Calculated properties

clean (0001) facet of Co, HfCl4 adsorbed on a full inhibitor layer of acetic acid (bound by AcOH → C2H3O2* + ½ H2; 6.8 per nm²), less one molecule per cell,, in-plane cell area 1.47 nm² by r²SCAN+rVV10 (remark: the inhibitors move aside, over an unknown barrier) -> shortest adsorbate–surface Cl–Co distance (Cl of the adsorbate, Co of the surface) 2.43 Å, shortest distance from the molecule's Hf to an inhibitor's O 2.01 Å, Δz of the precursor's Hf from the undisturbed layer's top heavy atom, positive above it -0.2 Å, adsorbate net charge from Bader analysis -0.05 e
wurtzite CoO(0001) with 5.7 bridging OH per nm² (a model of cobalt's native oxide), HfCl4 adsorbed on a full inhibitor layer of acetylacetone (enol) (bound by Hacac + OH* → C5H7O2* + H2O; 2.8 per nm²), 1.40 nm² cell by r²SCAN+rVV10 -> shortest adsorbate–surface Cl–Co distance (Cl of the adsorbate, Co of the surface) 2.34 Å, shortest adsorbate–surface Hf–O distance (Hf of the adsorbate, O of the surface) 2.05 Å, Δz of the precursor's Hf from the undisturbed layer's top heavy atom, positive above it -1.6 Å, adsorbate net charge from Bader analysis -0.17 e